{"compound": "amorphous InGaZnO4 (cooled at 3 K/ps)", "system": "O atom (neighbours Zn at 2.00 Å (which has 5 O), Zn at 2.02 Å (5 O), Zn at 2.05 Å (4 O), In at 2.18 Å (5 O)), defect-free, quenched sample 5, 1 eV broadening, energy scale calibrated to ZnO's measured peak", "method": "LAK with a full core hole on r²SCAN geometries", "remark": "not checked against measurements; a learned potential made the glass", "cross section at the 1st of 3 maxima in the O K-edge NEXAFS spectrum [Mb]": 0.84, "cross section at the 2nd of 3 maxima in the O K-edge NEXAFS [Mb]": 0.92, "oxygen K-edge X-ray absorption cross section at peak 3 of 3 [Mb]": 0.38}
{"compound": "amorphous gallium zinc oxide with an atomic Ga:Zn ratio of 2:1", "system": "O atom (of a hydroxyl; neighbours Ga at 1.88 Å (which has 4 O), Ga at 1.93 Å (5 O); H at 0.973 Å; 0.97 Å from the defect) at interstitial H (charge +1; as a hydroxyl; nearest metals Ga at 2.5 Å, Ga at 2.6 Å, Ga at 2.7 Å, Zn at 2.9 Å and Ga at 2.9 Å), broadening of 1 eV, energy axis shifted so the ZnO peak matches experiment", "method": "LAK with a full core hole on r²SCAN geometries", "remark": "not checked against measurements; a learned potential made the glass; includes a lasting rearrangement of the glass", "cross section at the 1st of 3 maxima in the O K-edge NEXAFS spectrum [Mb]": 1.33, "cross section at the 2nd of 3 maxima in the O K-edge NEXAFS [Mb]": 1.36, "oxygen K-edge X-ray absorption cross section at peak 3 of 3 [Mb]": 0.44}